Simulation summary

compound & symmetry & case & functional & remark & result \\
\hline
monoclinic ordered Hf$_{0.5}$Zr$_{0.5}$SSe & Pm, monoclinic & isolated sheet, 2 layers & vdW-DF3-opt2 & - & ionization potential 6.01 eV \\
P1 Pt1 Ru1 & - & (110)-oriented slab, about 8 Å thick & DFT (r2SCAN) & - & work function 4.81 eV \\
tetragonal Ge3 Ni1 Ti4 & I4/mcm, tetragonal & - & DFT (PBEsol) & - & lattice constant a 9.740 Å; lattice constant c 4.943 Å; density 6.629 g/cm³; mean distance to the nearest neighbour 2.521 Å; shortest distance between two atoms 2.427 Å \\
CoPt3 & Pm-3m & (111) surface, 6.6 Å film & optB88-vdW & doubtful: it includes the strain energy of another functional's geometry & surface energy 2.01 J/m² \\
Cd8SeTe7 & P3m1 & Bi substituting for Te (site 1 of 7), 1 in 21 & DFT-LDA & doubtful: the moment doesn't fit the electron count, so bands are partly filled on this k-mesh & net spin moment of the cell 0.528 μB; largest spin moment on one atom 0.223 μB \\
InGa4As3Sb2 & R3m & (11-20) surface, 4.2 Å film & hybrid DFT (HSE06) & - & theoretical band gap 1.90 eV \\
tetragonal Mg2 Pd9 W1 & P4/mmm, tetragonal & Al-on-Mg substitution (AlMg), 1 in 8 & DFT (r2SCAN) & - & substitution energy -0.63 eV \\
monoclinic Co2 Ge2 La2 N1 (010) & C2/m, monoclinic & 7.9 Å film & DFT-LDA & - & density of states within about 0.2 eV of the Fermi level 0.830 states/eV per atom \\
Hf2Si & I4/mcm & Zr substituting for Hf, 1 in 16 & OFR2 & - & density of states within about 0.4 eV of the Fermi level 0.455 states/eV per atom \\
Sr2PdNiAs4 & Pm & Ag substituting for Pd, 1 in 4 & hybrid DFT (HSE06) & - & substitution energy 1.46 eV \\
orthorhombic Mg2 O3 Zn1 (100) & Cmc2$_{1}$, orthorhombic & 4.9 Å film & rigid-ion Morse (force field) & - & surface energy 1.28 J/m² \\
Sc2Hf3N4 & P-3m1 & (10-11) surface, 10.8 Å film & PET-OMAD-S (machine-learned potential) & - & surface energy 2.27 J/m² \\